Crystal; System; Method; Remark; e33 piezoelectric coefficient [C/m2]; e31 piezoelectric coefficient [C/m2]; e32 piezoelectric coefficient [C/m2]; e15 piezoelectric coefficient [C/m2]; e24 piezoelectric coefficient [C/m2]
Ga-substituted polar orthorhombic ZrO2 with Ga on 12.5% of cation sites and 3.12% of the O sites vacant to compensate it; (111) thin film under 0% epitaxial strain, equal biaxial, one Zr28Ga4O62 SQS supercell, single-domain, Cartesian 1 along the longest lattice vector of the polar cell, 3 along +P with fluorite as the zero of polarization; DFT-LDA; "not checked against measurements; the polar phase is strongly distorted"; -1.47; 1.65; -2.32; 0.06; 0.77
polar o-Hf0.5Zr0.5O2 co-doped with cation-site Al (6.25%) and anion-site Cl (3.12%); unstressed, one Hf15Zr15Al2O62Cl2 special quasi-random structure, single-domain, long axis labelled 1, positive 3 along the polarization relative to the fluorite parent phase; DFT (PBEsol); not checked against measurements; -1.86; -2.60; -2.07; -0.46; 0.53
Ca-substituted polar orthorhombic Hf0.25Zr0.75O2 with Ca on 6.25% of cation sites and 3.12% of the O sites vacant to compensate it; unstressed, one Zr23Hf7Ca2O62 special quasi-random structure, single-domain, long axis labelled 1, positive 3 along the polarization relative to the fluorite parent phase; DFT (PBEsol); not checked against measurements; -1.15; -0.88; -1.57; -0.15; 0.65
Sr-doped polar orthorhombic (Pca2_1) ZrO2 with Sr on 3.12% of cation sites, compensating vacancies on 1.56% and uncompensated vacancies on 1.56% of the O sites; unstressed, one Zr31SrO62 special quasi-random structure, single-domain, long axis labelled 1, positive 3 along the polarization relative to the fluorite parent phase; DFT (PBEsol); not checked against measurements; -1.59; -1.14; -1.69; -0.17; 0.74